{"formula": "HfO₄Sn", "sg": "P2/c", "xc": "SevenNet-l3i5 (machine-learned potential)", "average volume per atom [Å^3/atom]": 14.2}